Within r²SCAN, Rb₂CaCd₂O₄ [C2/m, No. 12] is found to have a mean bond length between the Ca site and its 6 nearest neighbours of 2.450 angstrom.